DFT results

## methylated amorphous SiO2 (a model of SiOCH), with 2.8 Si-CH3 and 1.4 OH per nm², carrying the product of O-H* + Mo(NMe2)4 → O-Mo(NMe2)3* + HNMe2, reaction Mo(NMe2)3* + H2 → MoH(NMe2)2* + HNMe2, 1.45 nm² slab cell, gas phase at 10 Pa
transition-state theory on HSE06-D3(BJ)//r²SCAN+rVV10 results
remark: not checked against measurements; a bond of the adsorbed molecule is much longer than in the gas; a structure isn't fully relaxed; one patch of a glass that a learned potential made; the reference surface isn't in its lowest form; the reference surface relaxed to a lower form; the slab may have a lower form
log10 of net reaction events per site per second at 150 °C, disregarding competing reactions: -10.7
log10 of net reaction events per site per second at 250 °C, disregarding competing reactions: -8.3
log10 of net reaction events per site per second at 350 °C, disregarding competing reactions: -6.6
log10 of net reaction events per site per second at 450 °C, disregarding competing reactions: -5.5

## clean copper (111) surface, reaction Ru(EtCp)2 → C14H17Ru* + H* (by C-H scission; Ru(EtCp)2 = bis(ethylcyclopentadienyl)ruthenium) at a full inhibitor layer of 1,2,4-triazole (bound by triazole → C2H2N3* + ½ H2; 5.4 per nm²), less one molecule per cell,, 1.48 nm² slab cell, gas phase at 10 Pa
transition-state theory on optB88-vdW//r²SCAN+rVV10 results
remark: not checked against measurements; an unconfirmed saddle; assumes that the H is carried off; the inhibitors move aside, over an unknown barrier; with estimated vibrations
log10 of net reaction events per site per second at 150 °C, disregarding competing reactions: -15.3
log10 of net reaction events per site per second at 250 °C, disregarding competing reactions: -12.5
log10 of net reaction events per site per second at 350 °C, disregarding competing reactions: -10.5

## Ru(0001), with a quarter layer of O in hcp hollows (2×2), reaction Hf(MeCp)2Me(OMe) → Hf(MeCp)2(OMe)* + Me* (Hf(MeCp)2Me(OMe) = methoxo(methyl)bis(methylcyclopentadienyl)hafnium), 1.01 nm² cell, gas at 10 Pa
transition-state theory on rev-vdW-DF2//r²SCAN+rVV10 results
remark: this method missed its lab check on sticking probabilities; a lower path may exist; crowded by its periodic images; the product can fall back, so it assumes a further step that takes 1 s
log10 of net reaction events per site per second at 150 °C, disregarding competing reactions: 4.1
log10 of net reaction events per site per second at 250 °C, disregarding competing reactions: 4.1
log10 of net reaction events per site per second at 350 °C, disregarding competing reactions: 2.7
log10 of net reaction events per site per second at 450 °C, disregarding competing reactions: 0.2

## TiN(111) with a full layer of O in the places of the next N, and H on one O in three, carrying the product of O-H* + WF₆ → O-WF₅* + HF, reaction WF5* + H2 → WHF4* + HF, 0.93 nm² slab cell, gas phase at 10 Pa
transition-state theory on r²SCAN+rVV10 results
remark: not checked against measurements
log10 of net reaction events per site per second at 150 °C, disregarding competing reactions: -18.2
log10 of net reaction events per site per second at 250 °C, disregarding competing reactions: -14.2
log10 of net reaction events per site per second at 350 °C, disregarding competing reactions: -11.6
log10 of net reaction events per site per second at 450 °C, disregarding competing reactions: -9.6

## amorphous HfO₂ film surface with an areal OH density of 6.7/nm², reaction HfCl4 → HfCl3* + Cl* at a full inhibitor layer of dichlorodimethylsilane (bound by SiMe2Cl2 + H* → SiC2H6Cl* + HCl; 3.3 per nm²), less one molecule per cell,, 1.19 nm² slab cell, gas phase at 10 Pa
transition-state theory on r²SCAN+rVV10 results
remark: not checked against measurements; an unconfirmed saddle; one patch of a glass that a learned potential made; the product can fall back, so it assumes a further step that takes 1 s; with estimated vibrations
log10 of net reaction events per site per second at 150 °C, disregarding competing reactions: -1.8
log10 of net reaction events per site per second at 250 °C, disregarding competing reactions: -3.2
log10 of net reaction events per site per second at 350 °C, disregarding competing reactions: -4.8

## W(110) surface covered by half a monolayer of oxygen on triply coordinated sites in a (2×1) pattern, reaction HfCl4 → HfCl3* + Cl* at a full inhibitor layer of butanethiol (bound by BuSH → C4H9S* + ½ H2; 5.3 per nm²), 1.70 nm² slab cell, gas phase at 10 Pa
transition-state theory on optB88-vdW//r²SCAN+rVV10 results
remark: not checked against measurements; from a constrained structure, not a true saddle; the final products' energy is unknown; with estimated vibrations
log10 of net reaction events per site per second at 150 °C, disregarding competing reactions: -53.5
log10 of net reaction events per site per second at 250 °C, disregarding competing reactions: -43.4
log10 of net reaction events per site per second at 350 °C, disregarding competing reactions: -36.4

## Mo(110), with half a layer of O in threefold hollows (2×1), reaction Hf(NMe2)4 → HfC6H18N3* + C2H6N* (Hf(NMe2)4 = tetrakis(dimethylamido)hafnium) at a full inhibitor layer of aniline (bound by aniline → C6H6N* + ½ H2; 3.9 per nm²), less one molecule per cell,, 1.82 nm² cell, gas at 10 Pa
transition-state theory on optB88-vdW//r²SCAN+rVV10 results
remark: not checked against measurements; from a constrained structure, not a true saddle; the inhibitors move aside, over an unknown barrier; the product can fall back, so it assumes a further step that takes 1 s; the top may be a constrained point on the way into the layer; with estimated vibrations
log10 of net reaction events per site per second at 150 °C, disregarding competing reactions: -20.9
log10 of net reaction events per site per second at 250 °C, disregarding competing reactions: -20.9
log10 of net reaction events per site per second at 350 °C, disregarding competing reactions: -20.8

## amorphous MoO₃ with 4.1 × 10¹⁴ OH/cm² (model of Mo native oxide), reaction O-H* + Ru(PhEt)(Et-chd) → O-Ru(PhEt)(Et-chd·H)* (Ru(PhEt)(Et-chd) = (1-ethyl-1,4-cyclohexadiene)(ethylbenzene)ruthenium), 1.46 nm² slab cell, gas phase at 10 Pa
transition-state theory on optB88-vdW//r²SCAN+rVV10 results
remark: r2SCAN+rVV10 missed its lab check on sticking probabilities; a lower path may exist; an upper limit; from a constrained structure, not a true saddle; one patch of a glass that a learned potential made; the product can fall back, so it assumes a further step that takes 1 s; with estimated vibrations
log10 of net reaction events per site per second at 150 °C, disregarding competing reactions: -7.0
log10 of net reaction events per site per second at 250 °C, disregarding competing reactions: -4.7
log10 of net reaction events per site per second at 350 °C, disregarding competing reactions: -4.0
log10 of net reaction events per site per second at 450 °C, disregarding competing reactions: -3.7

## amorphous Al2O3 with 7.2 OH per nm², reaction O-H* + HfCl4 → O-HfCl3* + HCl at a full inhibitor layer of bis(dimethylamino)dimethylsilane (bound by SiMe2(NMe2)2 + H* → SiC4H12N* + C2H7N; 1.8 per nm²), 1.11 nm² cell, gas at 10 Pa
transition-state theory on HSE06-D3(BJ)//r²SCAN+rVV10 results
remark: not checked against measurements; a lower path may exist; from a constrained structure, not a true saddle; one patch of a glass that a learned potential made; the separated products may be too high; the slab has a lower form; the top may be a constrained point on the way into the layer; with estimated vibrations
log10 of net reaction events per site per second at 150 °C, disregarding competing reactions: -1.7
log10 of net reaction events per site per second at 250 °C, disregarding competing reactions: 1.0

## GaN(0001) with 0.75 ML OH + 0.25 ML H₂O on the surface Ga atoms, reaction MoF6 → MoF5* + F*, 1.05 nm² slab cell, gas phase at 10 Pa
transition-state theory on optB88-vdW//r²SCAN+rVV10 results
remark: r2SCAN+rVV10 missed its lab check on sticking probabilities; includes a surface proton's move; other bonds change too; the polar slab has an unscreened field; the product can fall back, so it assumes a further step that takes 1 s; the saddle may be that of another motion; the slab has a lower form; with estimated vibrations
log10 of net reaction events per site per second at 150 °C, disregarding competing reactions: -1.2
log10 of net reaction events per site per second at 250 °C, disregarding competing reactions: 0.7
log10 of net reaction events per site per second at 350 °C, disregarding competing reactions: -0.4
log10 of net reaction events per site per second at 450 °C, disregarding competing reactions: -2.3